{"compound": "non-crystalline SiO2", "system": "one Ar atom, energetically preferred site in one glass model, centered 3.12 Å from the nearest atom of the unperturbed network, closest approach Ar–O at 3.15 Å", "method": "rev-vdW-DF2 on r²SCAN+rVV10 geometries", "remark": "not checked against measurements; a learned potential made the glass", "E_sol (vs. free gas, < 0 if bound) [eV]": -0.19}
{"compound": "Si₂Ge≡Si• centre near the interface of SiO2 on Si0.75Ge0.25(110) pseudomorphically strained to Si", "system": "0.9 Å into the Si0.75Ge0.25 from interface 2, Fermi level at the VBM of Si0.75Ge0.25, against H2 molecules", "method": "DFT-HSE06", "remark": "one site in one model; not checked against measurements", "formation energy in charge state +1, referenced to the H-passivated site [eV]": 1.08, "formation energy in charge state 0, referenced to the H-passivated site [eV]": 1.05, "formation energy in charge state -1, referenced to the H-passivated site [eV]": 1.94}
{"compound": "H interstitial near the amorphous HfO2/amorphous Al2O3 interface", "system": "site in a-HfO2 at 4.5 Å from interface no. 2, bound to 1 O in the +1 state and to 2 Hf in the -1 state", "method": "HISS", "remark": "one site in one model; shallow levels aren't counted", "stable charge state at the VBM of amorphous HfO2 [e]": 1, "charge state of lowest formation energy at the conduction band minimum of amorphous HfO2 [e]": -1}
{"compound": "electron-impact fragmentation of ReBr4 gas into the cation ReBr3⁺ and the atomic anion Br⁻", "method": "B2GP-PLYP-D3(BJ)//ωB97X-D3(BJ)", "remark": "not checked against measurements", "thermodynamic threshold energy at 0 K [eV]": 7.49}
{"compound": "amorphous Si3N4 film surface with NH2 and NH site densities of 4.3 and 4.3 nm⁻², respectively", "system": "reaction NH2* + BuSH → SBu* + NH3 (BuSH = butanethiol), 1.16 nm² slab cell, gas phase at 10 Pa", "method": "transition-state theory on optB88-vdW//r²SCAN+rVV10", "remark": "r2SCAN+rVV10 missed its lab check on sticking probabilities; its edge-sharing tetrahedra may be unusually reactive; one patch of a glass that a learned potential made; the slab has a lower form", "log10 of the net turnover frequency in s⁻¹ at 150 °C, neglecting competing reactions": -5.0, "log10 of the net turnover frequency in s⁻¹ at 250 °C, neglecting competing reactions": -4.3, "log10 of the net turnover frequency in s⁻¹ at 350 °C, neglecting competing reactions": -3.9, "log10 of the net turnover frequency in s⁻¹ at 450 °C, neglecting competing reactions": -3.6}
{"compound": "an isolated pair of neutral B and Sr atoms", "system": "lowest electronic state found, relative to the separate atoms", "method": "scalar-relativistic LDA", "remark": "not checked against measurements", "interatomic potential at 0.4 Å [eV]": 822.6, "interatomic potential at 0.45 Å [eV]": 597.3, "interatomic potential at 0.5 Å [eV]": 444.1, "interatomic potential at 0.6 Å [eV]": 262.4, "interatomic potential at 0.7 Å [eV]": 164.6, "interatomic potential at 0.8 Å [eV]": 104.6}
{"compound": "amorphous TiO2 with 4.1 OH/nm²", "system": "reaction TiCl4 → TiCl3* + Cl*, in-plane cell area 1.46 nm²", "method": "r²SCAN+rVV10", "remark": "one patch of a glass that a learned potential made", "r(Ti–O) for the bond formed, product structure [Å]": 1.88, "r(Cl–Ti) for the bond formed, product structure [Å]": 2.28}
{"compound": "3C-SiC", "space_group": "#216", "system": "Ir incorporated on the Si sublattice (IrSi), charge state +1, free-carrier scattering neglected", "method": "PBEsol (partly with r²SCAN force constants) + T-matrix and Boltzmann transport", "remark": "the same calculation in r2SCAN missed its lab check on dopants that give free carriers; the defect's scattering is probably a little low; rough, as it's largely extrapolated to long waves; from a small supercell, whose images affect the defect strongly", "lattice part of the thermal conductivity at 300 K with 1 × 10²¹ defects per cm³ [W/mK]": 42.7}
{"compound": "amorphous mixed oxide of indium, gallium and zinc in the atomic proportions 1:3:2", "system": "O vacancy holding one H (charge 0; as H on metal; the missing O was bonded to 1 In, 1 Ga and 1 Zn; nearest metals Zn at 1.8 Å, Ga at 1.8 Å, In at 2.5 Å, Ga at 3.1 Å and Zn at 3.2 Å)", "method": "LAK on r²SCAN geometries", "remark": "not checked against measurements; a learned potential made the glass; this form is never the stable one in HSE06", "square root of the second central moment of the full EPR spectrum due to In, Ga and H hyperfine interactions [mT]": 118.5, "RMS field spread σB of the whole In, Ga and H EPR hyperfine pattern about its center of gravity (largest single-nucleus contribution excluded) [mT]": 12.0, "normalized participation ratio of the spin density (~170-atom cell)": 0.031}
{"compound": "amorphous InGaZnO4 (a-InGaZnO4)", "system": "O atom (neighbours Ga at 1.84 Å (which has 4 O), Ga at 1.97 Å (5 O), In at 2.28 Å (5 O), In at 2.45 Å (6 O); 2.19 Å from the defect) at an O vacancy (charge +1; the missing O was bonded to 1 In, 1 Ga and 1 Zn; nearest metals In at 1.9 Å, Zn at 2.1 Å, Ga at 2.3 Å, In at 3.0 Å and In at 3.4 Å)", "method": "LAK on r²SCAN geometries", "remark": "not checked against measurements; a learned potential made the glass; it may ionize in a larger cell; this form is never the stable one in HSE06", "isotropic component of the ¹⁷O hyperfine tensor [MHz]": -115, "principal ¹⁷O hyperfine coupling constant of smallest magnitude [MHz]": -102, "principal value of A(¹⁷O) with the second-largest magnitude [MHz]": -103, "¹⁷O hyperfine coupling Azz (largest-magnitude principal value) [MHz]": -140}
{"compound": "F⁺ fragment ion production via e⁻ + SiF2(OH)2 → SiF(OH)2 + F⁺ + 2e⁻ in the gas phase", "method": "ωB97M-V//ωB97X-D3(BJ)", "remark": "not checked against measurements", "thermodynamic threshold energy at 0 K [eV]": 24.49}
{"compound": "gaseous ZnMe(NEtMe)", "system": "name: (ethylmethylamido)(methyl)zinc", "method": "ωB97M-V without VV10//ωB97X-D3(BJ)", "remark": "not checked against measurements", "isotropic static electronic polarizability [Å^3]": 13.0}
{"compound": "Al3Ti", "space_group": "#139", "system": "Na incorporated on the Al sublattice (NaAl), energetically preferred site among the inequivalent ones", "method": "optB86b-vdW on r²SCAN geometries", "remark": "not checked against measurements", "solution energy of Na relative to bulk Na and bulk Al [eV]": 2.50}
{"compound": "H3PO4-promoted hydrolytic cleavage of the Si–O bond of Si(NH2)3-OSiH3 (a cluster representing silicon oxynitride) in water", "system": "3 extra explicit H2O, [etchant] = 1 M, associative pathway", "method": "r²SCAN-D4/SMD//B3LYP-D4", "remark": "this method missed its lab check", "Gibbs free energy change from the separated reactants to the fourth intermediate (an adduct) at 25 °C [kJ mol⁻¹]": -52.5, "Gibbs energy of the fifth transition state relative to the separated reactants (Si-O forms and H transfer, 25 °C) [kJ/mol]": -30.0, "free energy of intermediate 5 (adduct) at 25 °C with respect to the separated reactants [kJ mol⁻¹]": -96.1, "Gibbs energy of the sixth transition state relative to the separated reactants (Si-O breaks and H transfer, 25 °C) [kJ/mol]": -24.6, "ΔG(separated reactants → product complex) at 25 °C [kJ mol⁻¹]": -60.2}
{"compound": "Sc-doped layered hexagonal GaN (16.7% of cation sites, layers held flat)", "system": "lattice-matched in plane to wurtzite (0001), biaxially strained by -1%, one SQS supercell (Ga40Sc8N48)", "method": "r²SCAN+rVV10", "effective coordination number of gallium": 3.0, "mean bond length around Ga [Å]": 1.832, "effective coordination number of scandium": 3.9, "mean bond length around Sc [Å]": 2.023, "effective coordination number of nitrogen": 3.0, "mean bond length around N [Å]": 1.853}
{"compound": "gaseous 1-C4F8", "system": "name: octafluoro-1-butene", "method": "r²SCAN-D4//ωB97X-D3(BJ)", "adiabatic ionization energy [eV]": 10.00}